Computed values

HfZrO4 (#7), defect pair of zirconium-site aluminum and hydrogen in an interstitial position (Al_Zr–H_i), polar orthorhombic phase, Hf and Zr in alternate (001) planes, charge -1, spin 1/2, about C1 symmetry, nucleus: Zr with 7 O at 2.06 to 2.28 Å, 3.47 Å from the atom with the most spin | DD-PBE0 on HSE06 geometries (remark: hardly checked against measurements for such a metal; this charge is never the stable one; the orbital term is left out, and may be large; the isotropic part lacks core polarization) | anisotropic component (A∥ − A_iso)/2 of the ⁹¹Zr hyperfine tensor: -1.99 MHz
baddeleyite (ZrO2), defect pair of oxygen-site carbon and oxygen-site carbon (C_O–C_O), charge +1, spin 1/2, on the O site with 3 Zr at a mean 2.09 Å and the O site with 3 Zr at a mean 2.09 Å, about C1 symmetry, nucleus: Zr with 5 O at 2.09 to 2.20 Å and 2 C at 2.24 to 2.33 Å, 2.33 Å from the atom with the most spin | DD-PBE0 on HSE06 geometries (remark: hardly checked against measurements for such a metal; the orbital term is left out, and may be large; the isotropic part lacks core polarization) | anisotropic component (A∥ − A_iso)/2 of the ⁹¹Zr hyperfine tensor: -16.4 MHz
zircon-type ZrSiO4, defect pair of silicon-site phosphorus and hydrogen in an interstitial position (P_Si–H_i), charge -1, spin 1/2, about C1 symmetry, nucleus: Zr with 8 O at 2.20 to 2.36 Å, with the most spin | r2SCAN on HSE06 geometries (remark: hardly checked against measurements for such a metal; this charge is never the stable one; the orbital term is left out, and may be large; the isotropic part lacks core polarization; in a test radical the isotropic part was over 25% off the all-electron value) | anisotropic component (A∥ − A_iso)/2 of the ⁹¹Zr hyperfine tensor: 21.5 MHz
cubic Y2O3 (#206), defect pair of yttrium-site zirconium and an oxygen vacancy (Zr_Y–V_O), charge 0, spin 1/2, on the Y site with 6 O at a mean 2.28 Å, about C1 symmetry, nucleus: Zr with 5 O at 2.08 to 2.32 Å, part of the defect and with the most spin | PBEsol on HSE06 geometries (remark: the isotropic part lacks core polarization) | anisotropic component (A∥ − A_iso)/2 of the ⁹¹Zr hyperfine tensor: -6.68 MHz
AlN, defect pair of aluminum-site boron and aluminum-site zirconium (B_Al–Zr_Al), charge 0, spin 1/2, about C1 symmetry, nucleus: Zr with 5 N at 2.08 to 2.77 Å, part of the defect and with the most spin | r2SCAN on HSE06 geometries (remark: hardly checked against measurements for such a metal; the orbital term is left out, and may be large; the isotropic part lacks core polarization; in a test radical the isotropic part was over 25% off the all-electron value) | anisotropic component (A∥ − A_iso)/2 of the ⁹¹Zr hyperfine tensor: -12.7 MHz
monoclinic HfO2 (#14), defect pair of hafnium-site zirconium and an oxygen self-interstitial (Zr_Hf–O_i), charge +1, spin 1/2, about C1 symmetry, nucleus: Zr with 8 O at 2.10 to 2.29 Å, part of the defect, 2.18 Å from the atom with the most spin | DD-PBE0 on HSE06 geometries (remark: this charge is never the stable one; the isotropic part lacks core polarization) | anisotropic component (A∥ − A_iso)/2 of the ⁹¹Zr hyperfine tensor: -0.28 MHz
cubic diamond (C), substitutional zirconium (Zr_C), charge +1, spin 1/2, about Cs symmetry, nucleus: Zr with 12 C at 1.90 to 2.65 Å, part of the defect, 1.9 Å from the atom with the most spin | DD-PBE0 on HSE06 geometries (remark: the isotropic part lacks core polarization) | anisotropic component (A∥ − A_iso)/2 of the ⁹¹Zr hyperfine tensor: -29.1 MHz
α-quartz SiO2 (#154), defect pair of silicon-site aluminum and silicon-site zirconium (Al_Si–Zr_Si), charge 0, spin 1/2, about C1 symmetry, nucleus: Zr with 4 O at 1.90 to 2.03 Å, part of the defect, 2.03 Å from the atom with the most spin | r2SCAN on HSE06 geometries (remark: HSE06, which gave the structure, may spread the hole too far; the isotropic part lacks core polarization; in a test radical the isotropic part was over 25% off the all-electron value) | anisotropic component (A∥ − A_iso)/2 of the ⁹¹Zr hyperfine tensor: -6.09 MHz
hexagonal La2O3 (#164), defect pair of lanthanum-site hafnium and lanthanum-site zirconium (Hf_La–Zr_La), charge +1, spin 1/2, about Cs symmetry, nucleus: Zr with 5 O at 2.05 to 2.16 Å, part of the defect and with the most spin | PBEsol on HSE06 geometries (remark: this charge is never the stable one; the isotropic part lacks core polarization) | anisotropic component (A∥ − A_iso)/2 of the ⁹¹Zr hyperfine tensor: -6.78 MHz